Simulation summary

We ran r²SCAN+rVV10 on the reaction O-Al(acac)2* + H2O + H2O → O-Al(OH)(acac)* + Hacac + H2O (co-reactant's ligand exchange; following O-H* + Al(acac)3 → O-Al(acac)2* + Hacac; the grafted Al is bonded to one O of the surface) on (101) surface of α-cristobalite SiO2 with 4.9 Q³ silanols per nm² (lateral cell size 1.63 nm²) and found that its highest occupied level of the slab relative to the vacuum level before the reaction is -5.92 eV, its slab LUMO energy relative to vacuum before the reaction step is -2.49 eV, its highest occupied level of the slab relative to the vacuum level after the reaction and removal of any gaseous product is -6.54 eV and its vacuum-aligned lowest empty level of the slab after reaction and purge of any gaseous product is -2.67 eV.